Q: What does DFT-HSE06 give for MnFe5CoGe [P2/m] (+1% biaxial strain in the (100) plane)?
A: The calculated energy gap is 0.0 eV.

Q: What does DFT-r2SCAN give for Hg2Sn2STe3 [Pmmm] (on the lattice of Pb2Sn2STe3)?
A: The avg. NN distance r_NN is 3.054 Å and the mean distance between the mercury site and the 6 closest atoms is 3.168 Å.